{"compound": "Ta5SeS(001) slab", "space_group": "P4/nmm", "method": "r2SCAN+D4", "surface energy [J/m²]": 0.21}
{"compound": "CrO(PO4)", "space_group": "Pnma", "system": "(001)-oriented surface", "method": "r²SCAN", "surface energy [J/m²]": 0.63}
{"compound": "Ta4C5(101) slab", "space_group": "I4/m", "method": "r²SCAN", "surface energy [J/m²]": 1.85}
{"compound": "NbSi(111) slab", "space_group": "Cmcm", "method": "r²SCAN", "surface energy [J/m²]": 1.40}
{"compound": "Zr30BeIn4Bi18N(10-11) slab", "space_group": "P31m", "method": "GGA-PBEsol", "surface energy [J/m²]": 1.31}
{"compound": "Lu2MoO6(100) slab", "space_group": "C2/c", "method": "r²SCAN", "surface energy [J/m²]": 1.03}
{"compound": "V7Mn6Fe2(105) slab", "space_group": "I4/mmm", "method": "r²SCAN", "surface energy [J/m²]": 2.47}
{"compound": "BaLaSiO3N", "space_group": "P212121", "system": "(011) surface", "method": "r²SCAN", "surface energy [J/m²]": 0.88}
{"compound": "LaCu4P3(113) slab", "space_group": "P4/nmm", "method": "r²SCAN", "surface energy [J/m²]": 0.86}
{"compound": "CuGa15As15I(310) slab", "space_group": "Cm", "method": "r²SCAN", "surface energy [J/m²]": 0.60}
{"compound": "Ba3Cu2ScInO5Te2(150) slab", "space_group": "Cmcm", "method": "r²SCAN", "surface energy [J/m²]": 0.73}
{"compound": "ordered Zn2Ga0.5Al2.5Se6(1-10) slab", "space_group": "P1", "method": "r2SCAN+rVV10", "remark": "may be polar", "surface energy [J/m²]": 0.67}